First-principles data

Within DFT-r2SCAN, a nearest-neighbor H<sub>i</sub>–H<sub>i</sub> pair in cubic GaSb (charge 0, C1 but nearly Cs symmetry, local vibrational mode: the 2nd highest of 4, mainly a rattling of the whole H2 molecule) (remark: less sure, as it changed much with one k-point) is found to have an isotope shift of the harmonic frequency on replacing both H atoms of the defect with D of -175.7 cm-1 and a harmonic isotopic frequency ratio ω_H/ω<sub>D</sub> (D substituted at both H sites of the defect) of 1.406.
K-substituted m-phase Hf<sub>0.5</sub>Zr<sub>0.5</sub>O<sub>2</sub> (P21/c) with a K cation fraction of 6.25% and a compensating O-vacancy fraction of 4.69% (cell and ions relaxed to zero stress, single Hf<sub>15</sub>Zr<sub>15</sub>K<sub>2</sub>O<sub>61</sub> SQS cell) was studied in HSE06 on r²SCAN+rVV10 geometries (remark: not checked against measurements; a more distorted form of the stress-free polar phase is lower), where its energy of the highest filled state with respect to the polar Pca2_1 phase's, with the anions as the alignment reference equals -0.04 eV and its anion-aligned conduction band edge, with the polar Pca21 phase's conduction band edge as zero equals 0.09 eV.
An O atom (bonded to 4 In at 2.17 to 2.27 Å) in In-Ga-Zn oxide (amorphous, 3:1:1 metal atomic ratio) (quenched structure 6, no defects) was studied in r²SCAN with semicore states (remark: such values missed their lab check; a learned potential made the glass), where its ¹⁷O quadrupole coupling constant (C_Q) equals -2.29 MHz.
Within rev-vdW-DF2, a single Zr adatom on monolayer 1T-ZrS2 (remark: the same calculation in r2SCAN+rVV10 missed its lab check on barriers) is found to have an E<sub>d</sub> (hopping, easiest direction) of 0.945 eV.